Calculated properties

compound, space group, theory, result
monoclinic PbBeSSe, #8, HSE, theoretical Eg^dir 2.073 eV
Cu6Ge, R-3m, SCAN, "near-Fermi-level density of states (DOS, window half-width ≈ 0.2 eV) 0.277 states/eV per atom"